Computed values

Calculations on the band of the antisymmetric C-H stretch of CH3 bonded to Si (18 modes per cell) on OSiMe3/OH-terminated a-SiO2 (2.1 and 2.1 groups/nm², respectively) (supercell cross-section 1.5 nm²) with DFT-PBEsol (remark: one small patch, and a learned potential made the glass) yield a ⟨d⟩ of the stretching bonds of 1.103 angstrom.

With DFT-PBEsol, we obtain for the band of the As-H stretch of AsH2 bonded to Ge (the lower in wavenumber of 2 such; one mode per cell) at the reacting site after the step AsH3(g) → AsH2* + H* (at neighbouring atoms of two dimers in one row (bare Ge and bare Ge)) on clean Si(001)-(2×1) surface (supercell cross-section 2.4 nm²) (remark: the product may have lower forms) a ⟨d⟩ of the stretching bonds of 1.541 angstrom.